DFT results

CdTiN2 [Pna21], gap: HSE06, wavelength: 248, period: 100, width: 30, height: 150 by an index that was given by hand (remark: with an index that was given by hand) → TM transmittance of the wire-grid polarizer at 248 nm 41 %, film refractive index at 248 nm 2.78, thin-film extinction coefficient (k) at λ = 248 nm 1.60
AgBi8Cu7O8Se2S6 [Pmm2, No. 25] by Meep, on r²SCAN+rVV10 with the gap of HSE06 → TM transmittance of the wire-grid polarizer at 248 nm 41 %